Simulation summary

[DFT (LDA)] Zr3Au (P4/mmm) (remark: doubtful: it includes the strain energy of another functional's geometry): E_form = -0.31 eV/atom